* substitutional fluorine impurity (F_O) in amorphous In-Ga-Zn-O of composition In:Ga:Zn = 1:1:2, average over sites: HSE06 (relaxed in HSE06) (remark: a learned potential made the glass; not checked against measurements; a lower hop is often missed; one hop doesn't show how mobile it is; the sites that gave a value needn't be typical) lowest single-hop barrier (charge +1, F moves to another place) 1.62 eV
* interstitial H in amorphous Ga-Sn oxide (Ga:Sn = 1:1), mean over sites: HSE06 (remark: a learned potential made the glass; not checked against measurements) lowest single-hop barrier (charge +1, the proton moves to another O) 0.67 eV
* F interstitial in amorphous Ga-Zn-O (Ga:Zn = 1:5), average over sites: HISS (remark: a learned potential made the glass; not checked against measurements; a lower hop is often missed; one hop doesn't show how mobile it is) lowest single-hop barrier (charge -1, F moves to another place) 0.84 eV
* H_i defect in amorphous In-Al-Zn oxide, cation ratio In:Al:Zn = 3:1:2, average over sites: HSE06 (relaxed in HSE06) (remark: a learned potential made the glass; not checked against measurements) lowest single-hop barrier (charge +1, the proton moves to another O) 0.68 eV